DFT results

Pt-Ni-Cu compound PtNiCu₂ (I4/mmm, no. 139), neutral Ni on the Cu site (NiCu), relative to the pure elements, supercell of 32 atoms | PET-OMat-S (machine-learned potential) | defect formation enthalpy ΔHf 0.02 eV
SnGeTe3 (P-31m), neutral Sn-on-Ge antisite, 30-atom cell, from the pure elements | optB86b-vdW (remark: doubtful: it includes the strain energy of another functional's geometry) | defect formation enthalpy ΔHf 0.00 eV
Ca₂HfPt₇P₃ (calcium hafnium platinum phosphide) (I4̄m2, no. 119), neutral Hf on the Ca site (HfCa), relative to the pure elements, supercell of 26 atoms | DFT (PBEsol) | defect formation enthalpy ΔHf 1.34 eV
Ca-Ag-In compound Ca₂AgIn₅ (I4/mmm, no. 139), neutral missing Ca atom (VCa), relative to the pure elements, supercell of 32 atoms | r2SCAN meta-GGA | defect formation enthalpy ΔHf 1.90 eV
NbSnS₂Se₂ (P3̄m1, no. 164), neutral S on the Se site (SSe), relative to the pure elements, supercell of 24 atoms | DFT-LDA (remark: doubtful: it includes the strain energy of another functional's geometry) | defect formation enthalpy ΔHf -0.60 eV
Pd₆BiO₈ (palladium bismuth oxide) (Fm3̄m, no. 225), neutral Bi on the Pd site (BiPd), relative to the pure elements, supercell of 30 atoms | r2SCAN meta-GGA | defect formation enthalpy ΔHf -0.61 eV
Zn-In compound Zn₂In₃ (P6₃/mmc, no. 194), neutral In on the Zn site (InZn), zinc-rich, 30 atoms/cell | SevenNet-0 (machine-learned potential) | defect formation enthalpy ΔHf 0.04 eV
Ti4NbAl11 (P4mm), neutral Ti vacancy (site 4 of 4), 64-atom cell, from the pure elements | PET-MAD-S 1.6 (machine-learned potential) | defect formation enthalpy ΔHf 1.49 eV
Na2Ga2SSe3 (C2), neutral Na vacancy, 48-atom cell, from the pure elements | HSE06 hybrid DFT (remark: doubtful: it includes the strain energy of another functional's geometry) | defect formation enthalpy ΔHf 3.60 eV
ordered HfS₀.₆SeTe₀.₄ (P3m1, no. 156), neutral Se on the S site (SeS) (site 3 of 3), relative to the pure elements, supercell of 45 atoms | HSE06+D3(BJ) (remark: doubtful: it includes the strain energy of another functional's geometry) | defect formation enthalpy ΔHf 0.42 eV
Nb-In compound Nb₅In (P4/mmm, no. 123), neutral missing In atom (VIn), indium-rich, 24 atoms/cell | MACE-MPA-0 (machine-learned potential) | defect formation enthalpy ΔHf 2.35 eV
GaAl4P2Sb3 (Imm2), neutral Sb vacancy (next to 4 Al), 30-atom cell, from the pure elements | PET-OMat-S+D3(BJ) (machine-learned potential) | defect formation enthalpy ΔHf 3.01 eV
Y₃Au₄Si₄ (yttrium gold silicide) (Immm, no. 71), neutral Au on the Si site (AuSi) (3-fold site), relative to the pure elements, supercell of 33 atoms | r2SCAN meta-GGA | defect formation enthalpy ΔHf 0.89 eV
Ti₂ZnSb₃ (titanium zinc antimonide) (P4̄m2, no. 115), neutral Zn on the Sb site (ZnSb) (5-fold site), relative to the pure elements, supercell of 24 atoms | MACE-MPA-0 (machine-learned potential) | defect formation enthalpy ΔHf 1.51 eV
In₂TeS₄ (I4/m, no. 87), neutral missing In atom (VIn), relative to the pure elements, supercell of 28 atoms | SCAN (remark: doubtful: it includes the strain energy of another functional's geometry) | defect formation enthalpy ΔHf 3.88 eV
YBiO₂F₂ (P4̄m2, no. 115), neutral missing Bi atom (VBi), relative to the pure elements, supercell of 24 atoms | HSE06 hybrid DFT (remark: doubtful: it includes the strain energy of another functional's geometry) | defect formation enthalpy ΔHf 4.00 eV
Zr2MoB6 (P6/mmm), neutral B vacancy, 27-atom cell, from the pure elements | optB86b-vdW (remark: doubtful: it includes the strain energy of another functional's geometry) | defect formation enthalpy ΔHf 1.79 eV
CsMnBiCl₆ (cesium manganese bismuth chloride) (P312, no. 149), neutral missing Cl atom (VCl), relative to the pure elements, supercell of 27 atoms | r2SCAN meta-GGA | defect formation enthalpy ΔHf 2.93 eV
Ga3Al2N2As3 (Cm), neutral Ga vacancy (site 3 of 3), 40-atom cell, from the pure elements | r²SCAN-L (remark: doubtful: it includes the strain energy of another functional's geometry) | defect formation enthalpy ΔHf 2.09 eV
ordered Hf₀.₅Zr₀.₅Ni₂ (F4̄3m, no. 216), neutral Hf on the Ni site (HfNi), relative to the pure elements, supercell of 24 atoms | optB86b-vdW (remark: doubtful: it includes the strain energy of another functional's geometry) | defect formation enthalpy ΔHf 0.95 eV
V4Cr3Ga (P4/mmm), neutral Cr vacancy (site 1 of 3), 32-atom cell, from the pure elements | r2SCAN meta-GGA | defect formation enthalpy ΔHf 2.64 eV
La-Ag-Al compound La₂AgAl₇ (P4mm, no. 99), neutral missing La atom (VLa) (next to 16 Al), relative to the pure elements, supercell of 40 atoms | DFT (PBEsol) | defect formation enthalpy ΔHf 3.74 eV
Ba₆SSe₃Te₂ (C2/m, no. 12), neutral missing Ba atom (VBa) (next to 2 S, 3 Se and 1 Te), relative to the pure elements, supercell of 36 atoms | HSE06 hybrid DFT (remark: doubtful: it includes the strain energy of another functional's geometry) | defect formation enthalpy ΔHf 7.37 eV
ordered InTe₀.₃₇₅Se₀.₅S₀.₁₂₅ (P3m1, no. 156), neutral missing Se atom (VSe) (site 4 of 4), relative to the pure elements, supercell of 48 atoms | HSE06+D3(BJ) (remark: doubtful: it includes the strain energy of another functional's geometry) | defect formation enthalpy ΔHf 3.13 eV